Calculated properties

compound; symmetry; system; method; remark; result
Ta5Pd; P4/mmm; -; PET-OMat-S (machine-learned potential); -; lowest zone-center optical phonon frequency (negative if imaginary) 67.14 cm^-1
Ca2ZnF6; P-3m1; -; DFT-r2SCAN; without LO-TO splitting; top zone-centre optical mode 511 cm^-1
MgSnPAs; I2_12_12_1; -; DFT-PBEsol; doubtful; static k value 13
Ca3Hg2Ga; P4/mmm; lattice parameters set to Ca3Ag2Ga values; DFT-PBEsol; -; lowest zone-center optical phonon frequency (negative if imaginary) 52.62 cm^-1
Zr3N2; R-3m; +2.4% [1-100] uniaxial strain; DFT-r2SCAN; -; V/N 15 A^3/atom
BaSrPtI; P2_1/m; -; DFT-r2SCAN; -; "transverse wave speed cT in a polycrystalline solid 1.395 km/s; θD from elastic constants 141.5 K"
ordered Mg0.4Zn0.6Se0.6Te0.4; R3m; -; MACE-MPA-0+D3(BJ) (machine-learned potential); -; "Hill shear modulus 16.55 GPa; Hill Young's modulus EH 44.71 GPa; elastic constant C11 77.19 GPa; elastic constant C12 36.99 GPa; elastic constant C13 31.60 GPa; elastic constant C33 94.35 GPa"
V2CrFe; C2; -; HSEsol; -; calculated VBM–CBM gap 0.0 eV